Task: estimate the LDA result for a (100) slab of Al2GaPSb2 (Imm2) (6.3 Å thick layer).
Answer: electron affinity χ 5.1 eV

Q: What does optB86b-vdW give for a sheet of WMoSSe3 (P21/m) (1 layer) (remark: doubtful)?
A: The electron affinity χ is 4.0 eV.